Simulation summary

CCSD(T)//ωB97X-D3(BJ) predicts that the oxidative addition reaction Ru(CO)4 + SiH2Cl2 → RuH(SiHCl2)(CO)4 in the gas phase (remark: the same calculation in ωB97M-V missed its lab check on transition metals' reaction enthalpies) has a ΔH_r(T = 298 K) of -158.3 kJ/mol. r²SCAN-D4//PBE0-D3(BJ) gives the gas-phase reaction SiH3(vinyl) → SiH2 + C2H4 (remark: not checked against measurements) a 298 K reaction enthalpy of 247.2 kJ/mol. CCSD(T)//PBE0-D3(BJ) predicts that the gas-phase reaction SiCl3(NHiPr) → SiCl3(NH2) + propene (remark: not checked against measurements) has a 298 K reaction enthalpy of 71.4 kJ/mol. r²SCAN-D4//ωB97X-D3(BJ) gives the gas-phase ligand exchange Cu(Me-amd) + Zn(C2H5)2 → Cu(C2H5) + Zn(Me-amd)(C2H5) (Me-amd: N,N'-dimethylacetamidinate) (remark: not checked against measurements) a ΔH_r(T = 298 K) of -44.6 kJ/mol. ωB97M(2)//PBE0-D3(BJ) gives the gas-phase reaction BiH2(OtBu) → BiH2(OH) + Me2C=CH2 (remark: not checked against measurements) a 298 K reaction enthalpy of 64.7 kJ/mol. ωB97M-V//PBE0-D3(BJ) gives the gas-phase reaction BMe2(NHEt) → BHMe2 + HN=CHMe (remark: not checked against measurements) a 298 K reaction enthalpy of 225.0 kJ/mol, a reaction Gibbs free energy at 298 K and 1 bar of 174 kJ/mol, a reaction Gibbs free energy at 500 K and 1 bar of 138 kJ/mol and a reaction Gibbs free energy at 700 K and 1 bar of 103 kJ/mol. CCSD(T)//PBE0-D3(BJ) gives the gas-phase reaction SH2 → S + H2 (remark: not checked against measurements) a 298 K reaction enthalpy of 291.2 kJ/mol. ωB97M(2)//PBE0-D3(BJ) gives the gas-phase reaction RuH2(PF3)4 → Ru(PF3)4 + H2 (remark: not checked against measurements) a ΔH_r(T = 298 K) of 163.5 kJ/mol. PBE0-D3(BJ) predicts that the gas-phase reaction RuCpEt(CO)2 + HF → RuEtF(CO)2 + CpH (remark: not checked against measurements) has a 298 K reaction enthalpy of 149.5 kJ/mol and a ΔS(298 K, 1 bar) for the reaction of 54 J/(mol K). ωB97M-V//PBE0-D3(BJ) predicts that the gas-phase reaction Al(C2H5)3 → Al(C2H5)2 + C2H5 (remark: not checked against measurements) has a ΔH_r(T = 298 K) of 329.0 kJ/mol. PBE0-D3(BJ) gives the gas-phase reaction IrI3 → IrI2 + I (remark: not checked against measurements; a ground state's spin is unsure; spin-orbit coupling is treated only roughly) a ΔH_r(T = 298 K) of 170.3 kJ/mol and a reaction entropy change, ΔS_r, at 298 K and 1 bar of 105 J/(mol K). PBE0-D3(BJ) gives the gas-phase reaction In(NHtBu)3 → In(NH2)(NHtBu)2 + Me2C=CH2 (remark: not checked against measurements) a 298 K reaction enthalpy of 68.4 kJ/mol and a ΔS(298 K, 1 bar) for the reaction of 198 J/(mol K). PBE0-D3(BJ) gives the gas-phase reaction AlBr2I → AlBrI + Br (remark: not checked against measurements) a ΔH_r(T = 298 K) of 391.7 kJ/mol and a reaction entropy change, ΔS_r, at 298 K and 1 bar of 139 J/(mol K). PBE0-D3(BJ) predicts that the gas-phase reaction Bi(vinyl)3 → BiH(vinyl)2 + C2H2 (remark: not checked against measurements) has a 298 K reaction enthalpy of 172.5 kJ/mol and a ΔS(298 K, 1 bar) for the reaction of 160 J/(mol K). ωB97M-V//PBE0-D3(BJ) gives the gas-phase reaction AlH2(iPr-amd) → AlH2(CH3) + CH3CH(CH3)NCNCH(CH3)CH3 (iPr-amd: N,N'-diisopropylacetamidinate) (remark: not checked against measurements) a ΔH_r(T = 298 K) of 270.9 kJ/mol. PBE0-D3(BJ)//ωB97X-D3(BJ) gives the gas-phase oxidative addition Rh(C2H4)(acac) + NH3 → RhH(C2H4)(acac)(NH2) (acac: acetylacetonate) (remark: the same calculation in ωB97M-V missed its lab check on transition metals' reaction enthalpies) a ΔH_r(T = 298 K) of -21.8 kJ/mol.